Simulation summary

compound & space group & case & method & remark & result & observed \\
\hline
TiLiRbF$_6$ & P312 & - & PBEsol & - & V/N 15.9 Å^3/atom & - \\
As$_5$P$_3$ & P1 & - & r2SCAN+D3(BJ) & - & V/N 21.9 Å^3/atom & - \\
Cu$_2$ScLuO$_2$S$_2$ & P4mm & - & PBEsol+U+D3(BJ)-ATM & - & calculated minimum direct energy gap 2.011 eV & - \\
V$_2$NbTaC$_3$ & R3m & - & PBEsol & - & compression modulus 264 GPa & - \\
CrFe4Pd & F-43m & - & r2SCAN+rVV10 & - & V/N 13.2 Å^3/atom & - \\
Rh$_3$W & P6$_3$/mmc & - & PBEsol & without LO-TO splitting & maximum zone-center phonon frequency (no LO-TO splitting) 254 1/cm & - \\
SrCaPt3Zn & R3m & at 15 GPa & PBEsol & - & V/N 16.9 Å^3/atom & - \\
CuFeS & P4/nmm & - & r²SCAN & - & lowest ω$_{opt}$(Γ) (< 0 if imaginary) 70.57 1/cm & - \\
PtNbTa$_3$ & Cm & - & PBEsol & - & compression modulus 225 GPa & - \\
Ti$_3$MgN & Pm$\bar{3}$m & - & r²SCAN & - & formation energy from the elements -0.80 eV/atom & - \\
Li2HfCl6 & R-3 & -1% uniaxial strain along [11-20] & HSE06+D3 & - & calculated energy gap 5.55 eV & - \\
CuPt-ordered AlInP$_2$ & R3m & - & PET-OMat-S+D3(BJ) (machine-learned potential) & - & V/N 22.8 Å^3/atom & - \\
ferroelectric TaLiO$_3$ & - & at 5 GPa & r2SCANh & - & calculated minimum direct energy gap 5.318 eV & TaLiO3 (R3c) at ambient pressure: smallest direct gap 4.9 eV (298 K) \\
Mo$_2$WTaS$_8$ & P3m1 & - & LDA & - & electronic density of states near the Fermi level (within about 0.4 eV) 0.185 states/eV per atom & - \\
Pd$_2$La$_2$Si & Immm & - & PBEsol & - & polycrystalline shear modulus in the Voigt-Reuss-Hill approximation 29.16 GPa; Young's modulus (Voigt–Reuss–Hill average) 79.62 GPa; unscreened plasma energy averaged over polarisation directions 2.803 eV; direction-averaged ρλ 28.48 10⁻¹⁶ Ω m²; Poisson's ratio (Hill) 0.365; longitudinal sound velocity v$_l$ (polycrystalline) 4.142 km/s & - \\
Rh$_2$Pt & I4/mmm & - & PET-MAD-S 1.6 (machine-learned potential) & - & polycrystalline shear modulus in the Voigt-Reuss-Hill approximation 123.2 GPa; Young's modulus (Voigt–Reuss–Hill average) 315.9 GPa; single-crystal elastic constant C11 409.8 GPa; single-crystal elastic constant C12 135.8 GPa; single-crystal elastic constant C13 179.1 GPa; single-crystal elastic constant C33 367.0 GPa & - \\
Nb$_3$ZrC$_2$N$_2$ & P3m1 & at the lattice parameters of TaNb$_3$C$_2$N$_2$ & vdW-DF-cx & - & electronic density of states near the Fermi level (within about 0.2 eV) 0.600 states/eV per atom & - \\
PbSrF$_6$ & Fm$\bar{3}$m & - & PBEsol & - & conduction-band effective mass 0.93 mₑ & - \\
SrSnO3 & Imma & +6.75% shear strain between [001] and [100] & MS-B86bl & - & strain energy E$_s$ 11.39 meV/atom; shear stress 4.128 GPa & - \\
TlScS$_2$ & R$\bar{3}$m & - & RPA@r2SCAN & - & formation energy from the elements -1.66 eV/atom & - \\
Hf6Al3C2N & C2/m & - & PET-OMat-S (machine-learned potential) & - & polycrystalline shear modulus in the Voigt-Reuss-Hill approximation 82.62 GPa; Young's modulus (Voigt–Reuss–Hill average) 205.8 GPa; frequency of the highest optical mode at Γ in the computed cell 628.9 1/cm; ΔH$_{mix}$ relative to Hf$_2$AlN (R$\bar{3}$m) and Hf$_2$AlC (R$\bar{3}$m) -15.45 meV/atom; Poisson's ratio (Hill) 0.245; longitudinal sound velocity v$_l$ (polycrystalline) 4.941 km/s & - \\
YZrZn6 & P-6m2 & - & HSE06 & - & electronic density of states near the Fermi level (within about 0.2 eV) 0.379 states/eV per atom & - \\
In$_3$CuLu & I4mm & - & HSEsol & - & calculated energy gap 0.00 eV & - \\
Ga$_3$AlNb$_4$Zr$_4$ & Amm2 & - & r²SCAN & - & electronic density of states near the Fermi level (within about 0.4 eV) 0.752 states/eV per atom; frequency of the highest optical mode at Γ in the computed cell 336.8 1/cm & - \\